DFT results

orthorhombic HoNbB₄ (211) (space group Pbam, no. 55) | DFT-r2SCAN | adsorption energy of intact NH₃ (r²SCAN) -1.24 eV
cubic LiGa (110) (space group Fd3̄m, no. 227) | DFT-r2SCAN | adsorption energy of intact NH₃ (r²SCAN) -0.72 eV